DFT results

At the HSE06+D3 level, BaSbS2F (Pnma, No. 62) shows a computed minimum direct band gap of 0.94 eV, a density of 4.99 g/cm³ and an E_hull (compound itself excluded from the hull) of 21 meV/atom.
At the r2SCAN meta-GGA level, Ca2SiO4 (P-3m1, No. 164) shows a magnetic moment per atom of 0.00 μB/atom.
According to r2SCAN meta-GGA, NiPd6Sb (nickel palladium antimonide) (P4/nmm, No. 129) has a formation energy per atom of -0.20 eV atom⁻¹.
At the r2SCAN meta-GGA level, K3CuSb2 (potassium copper antimonide) (P21/c, No. 14) shows a formation energy per atom of -0.43 eV atom⁻¹.
According to r²SCAN+DMFT at 600 K with J = 1.05 eV and a fixed double counting, paramagnetic, Ta7MnC8 (tantalum manganese carbide) (Fm-3m, No. 225) (j: 1.05, double counting: fixed, bands: r2scan, kelvin: 600) has a gap in the paramagnetic DMFT spectral function of 0.0 eV, a max. long-lived local moment m_z (DMFT, PM phase) of 3.58 Bohr magnetons and a largest single-axis instantaneous local moment from dynamical mean-field theory of 3.79 Bohr magnetons.
At the r²SCAN+U level, NaFeAl4O8 (P2/m) shows a volume per atom of 9.7 Å3/atom.
At the HSE06 hybrid DFT level, Fe3ScO6 (iron scandium oxide) (R32, No. 155) shows a computed band gap E_g of 3.50 eV.
At the r2SCAN meta-GGA level, Ni2CuSi2 (nickel copper silicide) (R-3m, No. 166) shows a volume per atom of 11.2 Å3/atom.